First-principles data

Ba3SrTa2O9 (No. 194) by HSE06 → calculated Eg (direct) 5.55 eV, theoretical density 6.69 g/cm³, E_compound − E_competing phases 18 meV atom⁻¹
Ba3(BO3)(PO4) (No. 186) by G0W0 with spin-orbit coupling → calculated bandgap energy 5.86 eV
BaPd2Sb2 (P4/nmm), neutral Sb vacancy by r²SCAN → ΔM_tot per vacancy 0.00 μ_B
CaHf4N5 (No. 87) by r²SCAN → cell volume per atom 11.9 Å³/atom
pyrochlore Gd2Mn2O7 by r²SCAN → calculated bandgap energy 1.54 eV
Ba3ZnGe2 (No. 62) by r²SCAN → cell volume per atom 34.2 Å³/atom
α-tin(II) diphosphate by HSE06 → calculated bandgap energy 4.73 eV
Zr5GaSn3 (11-22) surface (No. 193) by PBEsol → work function 4.02 eV
CsPr(CO3)2 (No. 2) by r²SCAN+rVV10 → G 21 GPa, elastic modulus (E) 56 GPa
tetragonal barium titanium oxide (No. 99) by DD-r²SCANH with spin-orbit coupling → calculated bandgap energy 3.77 eV; vs expt.: band gap = 3.2 eV (tetragonal)
La2Au (No. 62) by r²SCAN → enthalpy of formation -0.63 eV/atom
Cd4OS3 (Pmn21) by DD-RSH-CAM with spin-orbit coupling → calculated Eg^dir − Eg (DD-RSH-CAM) 0.00 eV
Sc8Sb4Te3 (C2/m), (20-1) surface by r²SCAN → surface formation energy 0.51 J/m²
GeSb2Te4 (GST-124) (No. 160) by HSE06 → calculated Eg (direct) 0.45 eV
TlNbOI4 (No. 5) by r²SCAN+rVV10 → enthalpy of formation -1.08 eV/atom
Hf6Zr3N (R-3m) by r²SCAN+rVV10 → magnetization M 0.00 μB/atom